DFT results

At the GGA-PBEsol level, tetragonal V$_{2}$Ru$_{3}$ [I4/mmm] (remark: without LO-TO splitting) shows a highest Γ-point phonon frequency of 304 cm-1.
According to rev-vdW-DF2, Hf2SnSSe5 [P3m1] (remark: doubtful: it includes the strain energy of another functional's geometry) has a formation energy from the elements of -1.07 eV per atom.
According to HSE, tetragonal Nb$_{2}$Ag [I4/mcm] has a calculated band gap of 0.00 eV.
According to PBEsol+DMFT, tetragonal Sr$_{2}$RuN$_{2}$ [I4/mmm] has a highest long-lived on-site d-electron moment in the paramagnetic (PM) phase of 0.111 Bohr magnetons, a max. d-shell μ$_{inst}$ of 1.354 Bohr magnetons and a QP mass enhancement of 1.101.
According to SOGGA, cubic Ta$_{3}$Ni [Pm$\bar{3}$n] has a density of states within about 0.2 eV of the Fermi energy of 0.979 states/eV per atom.
At the HSE level, monoclinic Zn$_{6}$S$_{5}$Te [Cm] (-1% [010] uniaxial strain) shows a calculated band gap of 1.73 eV.
According to mTASK, hexagonal Zn$_{3}$STe$_{2}$ [P6$_{3}$mc] has a calculated band gap of 1.79 eV.
According to GGA-PBEsol, CaMgPtGe2 [I-4m2] has a softest optical mode frequency at q = 0 (negative if unstable) of 83.25 cm-1, a ρ$_{ph}$(300 K) in the ab plane of 13.49 μΩ·cm, a 300 K lattice-scattering resistivity along c of 16.74 μΩ·cm, a total EPC strength λ of 0.235 and an electron mean free path at 300 K of 13.55 nm.
According to r²SCAN, Cd3Sn2Te5 [C2/m] has a softest optical mode frequency at q = 0 (negative if unstable) of 30.46 cm-1.
At the GGA-PBEsol level, rhombohedral CsAg$_{2}$RhF$_{6}$ [R$\bar{3}$] shows a volume of 17.4 Å3/atom.
According to GGA-PBEsol, D1a WNi$_{4}$ has a density of states within about 0.2 eV of the Fermi energy of 0.927 states/eV per atom.
At the GGA-PBEsol level, rhombohedral CoIr$_{3}$Sb$_{4}$Te$_{4}$ [R3] (-2.4% (0001) biaxial strain) (remark: without LO-TO splitting) shows a highest Γ-point phonon frequency of 256 cm-1.
According to revTPSS, tetragonal Co$_{2}$NiAl [P4/mmm] has a net magnetization of 0.74 μB per atom.
According to GGA-PBEsol, trigonal AlSiO$_{3}$ [P$\bar{3}$1m] has a static k value of 7.2.
According to EV93, InAl4P5 [I-4m2] has an average electronic part of the relative permittivity of 7.739 and an orientationally averaged refractive index in the long-wavelength limit of 2.782.
According to HSE, D022 NbNi$_{3}$ (+2% [001] uniaxial strain) (remark: without LO-TO splitting) has a highest Γ-point phonon frequency of 255 cm-1.
According to GGA-PBEsol, orthorhombic Ag$_{2}$POF$_{5}$ [Imm2] has an effective mass of electrons of 0.57 m_0.
According to GGA-PBEsol, rhombohedral NaCa$_{2}$InBr$_{6}$ [R3] has a volume of 32.3 Å3/atom.
According to optB88-vdW, NbLuS4 [C2/c] has a calculated direct gap E$_{g}$,dir of 0.431 eV.
According to SevenNet-l3i5 (machine-learned potential), In4Sb3P [Cm] (+2% uniaxial strain along [001]) has a softest optical mode frequency at q = 0 (negative if unstable) of 33.00 cm-1.
At the HISS level, trigonal In$_{6}$P$_{3}$AsSb$_{2}$ [P3m1] (ε = -1.5% along [1$\bar{1}$00], all other strain components zero) shows a calculated direct gap E$_{g}$,dir of 0.339 eV.
At the GGA-PBEsol level, Zr4GaC2P [P-6m2] shows a softest optical mode frequency at q = 0 (negative if unstable) of 89.98 cm-1.
At the vdW-DF3-opt1 level, monoclinic ScClI$_{2}$ [C2/m] shows a volume of 34.3 Å3/atom.
According to MACE-MPA-0 (machine-learned potential), tetragonal Nb$_{3}$Ni$_{2}$ [I4/mmm] has a volume of 15.3 Å3/atom.